Simulation summary

crystal	case	theory	remark	lower bound on log10 of the ratio of uptake rates, Cu(111) to SiOCH, at 150 °C	lower bound on log10 of the ratio of uptake rates, Cu(111) to SiOCH, at 250 °C	lower bound on log10 of the ratio of uptake rates, Cu(111) to SiOCH, at 350 °C	upper limit of log10(R_Cu(111)/R_SiOCH) for uptake at 150 °C	upper limit of log10(R_Cu(111)/R_SiOCH) for uptake at 250 °C	upper limit of log10(R_Cu(111)/R_SiOCH) for uptake at 350 °C
bare Cu(111) versus methylated amorphous SiO2 (a model of SiOCH), with 2.8 Si-CH3 and 1.4 OH per nm²	initial uptake of HfCl4 after the inhibitor (dimethylamino)trimethylsilane (100 Pa; a layer with a one-molecule gap in each cell wherever it stays, which leaves SiOCH with none), precursor at 10 Pa	transition-state theory on rev-vdW-DF2//r2SCAN+rVV10 (no better than guessing on published processes)	this method missed its lab check on sticking probabilities; first steps on ideal surfaces, not a film's selectivity; one patch of a glass that a learned potential made; the limits are for a further step that takes 1 s or no time; the slab may have a lower form; this approach missed its lab check on selectivity	-7.3	-8.1	-8.7	1.5	2.0	2.3